Computed values

the reaction CH3C(C)C(CH3)O* + O* → CH3C(C)C(CH2)O* + OH* on Ru(0001) by harmonic transition-state theory on optB88-vdW//rev-vdW-DF2 (remark: the same calculation in rev-vdW-DF2 missed its lab check on barriers; the barrier may be too low, as DFT didn't follow the whole path) → log10(kf/s⁻¹) at 200 °C, per site at unit coverages -0.4, log10(kf/s⁻¹) at 300 °C, per site at unit coverages 1.8, log10(kf/s⁻¹) at 400 °C, per site at unit coverages 3.3, log10 of the reverse rate coefficient in s⁻¹ per surface site at 300 °C, for unit coverages of the reacting species 7.0
the reaction cyclo[C(CH2CH3)CH2CH2CH2CH2CH2]* → cyclo[C(CH2CH3)CH2CH2CH2CH2CH]* + H* on Mo(321) by harmonic transition-state theory on rev-vdW-DF2 (remark: this method missed its lab check on barriers) → log10 of the forward rate constant in s⁻¹ at 200 °C 12.0, log10 of the forward rate constant in s⁻¹ at 300 °C 12.3, log10 of the forward rate constant in s⁻¹ at 400 °C 12.4, log10 of the reverse rate coefficient in s⁻¹ per surface site at 300 °C, for unit coverages of the reacting species 5.2
the reaction CCHC(O)CHC* → CCHCO* + CHC* on Rh(211) by harmonic transition-state theory on optB88-vdW//rev-vdW-DF2 (remark: the same calculation in rev-vdW-DF2 missed its lab check on barriers) → log10 of the forward rate constant in s⁻¹ at 200 °C 7.0, log10 of the forward rate constant in s⁻¹ at 300 °C 8.1, log10 of the forward rate constant in s⁻¹ at 400 °C 8.9, log10 of the reverse rate coefficient in s⁻¹ per surface site at 300 °C, for unit coverages of the reacting species 2.0